Simulation summary

amorphous InGaZnO4 of low density (5.24 g/cm³), O atom (bonded to 2 In and 1 Ga; 2.33 Å from the defect) at an O vacancy (charge +2; the missing O was bonded to 2 In and 2 Zn; nearest metals In at 2.4 Å, Zn at 2.4 Å, Zn at 2.5 Å, In at 2.7 Å and Ga at 3.4 Å) by LAK on r2SCAN geometries (remark: such values missed their lab check; a learned potential made the glass) → C_Q (e²qQ/h) of ¹⁷O -4.39 MHz